Computed values

crystal	space group	system	functional	remark	result
monoclinic Sc₅Sb₂P₂Se	#12	-	MS0	-	mean density of states in a window of roughly ±0.4 eV centred on EF 0.240 states/eV per atom
tetragonal InAu₂Pd	#123	-	DFT (PBEsol)	-	mean density of states in a window of roughly ±0.4 eV centred on EF 0.397 states/eV per atom
fluorite-type In₂Pt	-	-	N12	-	mean density of states in a window of roughly ±0.4 eV centred on EF 0.356 states/eV per atom
orthorhombic Ag₉Cu₂Ti₁₆	#42	intermediate pair	r2SCAN meta-GGA	-	mean density of states in a window of roughly ±0.4 eV centred on EF 0.760 states/eV per atom; defect–defect interaction energy (negative if attractive) -0.139 eV
monoclinic CrTeSe₄	#10	-	mTASK	-	mean density of states in a window of roughly ±0.4 eV centred on EF 0.269 states/eV per atom; DOS spin polarization near EF 33.09 %; highest spin magnetic moment among all atomic sites 3.374 Bohr magnetons
rocksalt gallium monotelluride	-	Br_Te, 1 of 27 replaced	r2SCAN meta-GGA	doubtful	mean density of states in a window of roughly ±0.4 eV centred on EF 0.453 states/eV per atom
Ge3Si4C3	Cm	-	HSE06 hybrid DFT	-	mean density of states in a window of roughly ±0.4 eV centred on EF 0.072 states/eV per atom
Mn2Rh9Ni	P4/mmm	Au substituting for Ni, 1 in 4	DFT (PBEsol)	doubtful	mean density of states in a window of roughly ±0.4 eV centred on EF 1.245 states/eV per atom; DOS spin polarization near EF 27.94 %; net magnetic moment of the simulation cell (spin only) 12.35 Bohr magnetons; highest spin magnetic moment among all atomic sites 2.642 Bohr magnetons